Calculated properties

| crystal | system | functional | average Born effective charge of Ho [e] | average Born effective charge of Zr [e] | average Born effective charge of O [e] |
|---|---|---|---|---|---|
| Ho-doped m-ZrO2 (P21/c), 12.5 cat% Ho, with 3.12% compensating O vacancies | 0 GPa, Zr28Ho4O62 quasirandom supercell, single configuration | r2SCAN+rVV10 | 3.94 | 5.23 | -2.62 |